DFT results

HfO2: monoclinic HfO2 with 1 N and 1 Si added, and 1 O removed, in charge state +2, structure 3aeccf | Our DFT code (PBEsol) | energy from the start: 0.09 eV
Hf2Br6Cl [P-1, no. 2] | vdW-DF-cx | density: 5.31 g/cm³ | energy above competing phases: 28 meV/atom
Be2InF7 (001) surface [P21, no. 4], against: InP | r2SCAN+rVV10 | semilocal ionisation energy: 10.70 eV | semilocal electron affinity: 3.88 eV
ThSnF6 [P21, no. 4] | r2SCAN | formation energy: -3.66 eV per atom
H/Si1Ge2/CH3 stack (−2.5% strain, 1.2E13 electrons/cm²) | VASP (PBE, rigid bands) | Stark shift of the gap: -95 meV | gate voltage: 2.27 V | capacitance-equivalent thickness: 1.72 nm
InP containing 9×10¹⁴ Zn atoms/cm³ and strained by +0.36% | VASP (r2SCAN) | binding energy: 40.9 meV | rms radius: 2.54 nm | freeze-out temperature: 73.8 K
UWO6 [P-1, no. 2] | r2SCAN+rVV10 | net magnetic moment: 0.00 μB per atom
Mg2IrH7 [R-3m, no. 166] | r2SCAN | density: 4.07 g/cm³ | energy above competing phases: 3 meV/atom | cohesive energy: 3.07 eV/atom
La2O2Te [I4/mmm], (001) surface | r2SCAN+rVV10 (remark: may be polar) | surface energy: 1.78 J/m²
SrSn3S4 [R3, no. 146] | r2SCAN+rVV10 | volume: 26.4 Å³ per atom
GaP, doped with 10^17.05 cm⁻³ Zn, grown at 800 °C with anion share 0.7 | VASP (PBEsol with hybrid band edges) (remark: in holes, at the solubility limit) | log10 of the doping limit per cm³: 18.88
HfIrSn (11-21) surface [P-62m, no. 189] | r2SCAN | surface energy: 1.38 J/m²
BaBe2Ge2 [I4/mmm, no. 139] | PBE | volume: 18.8 Å³ per atom
PbAsO3Cl [R-3, no. 148] | r2SCAN with spin-orbit coupling | spin splitting at the valence edge in r2SCAN: 0.000 meV | Rashba coefficient of the valence edge in r2SCAN: 0.00 eV Å | spin splitting at the conduction edge in r2SCAN: 0.000 meV | Rashba coefficient of the conduction edge in r2SCAN: 0.00 eV Å | valley splitting of the valence edge in r2SCAN: 0.000 meV
NV⁻ center in 3C-SiC with C at a back site under (−1, −1.6, +0.5)% strain | ΔSCF r2SCAN | zero-phonon line: 1.082 eV
PbZrSi2O8 [I-4m2, no. 119] | HSE06 | calculated band gap: 2.99 eV
Na2SnS3 [C2/m, no. 12] | r2SCAN+rVV10 | volume: 20.9 Å³ per atom
Na3ScBr6 [R-3, no. 148] | HSE06 | calculated least direct gap: 4.68 eV
NbCo2Ni [Ama2, no. 40] | r2SCAN | calculated band gap: 0.00 eV
BaGd2O4 [Pnma] | r2SCAN | density: 7.58 g/cm³ | energy above competing phases: -32 meV/atom | cohesive energy: 6.54 eV/atom
YAl3C3 [R3m, no. 160] | r2SCAN | formation energy: -0.41 eV per atom
Cs2Pt7 [P6/m] | r2SCAN | net magnetic moment: 0.00 μB per atom
W2CS2 [P63/mmc, no. 194] | r2SCAN | volume: 15.3 Å³ per atom
KLa2AgS4 [R3m] | r2SCAN | formation energy: -1.89 eV per atom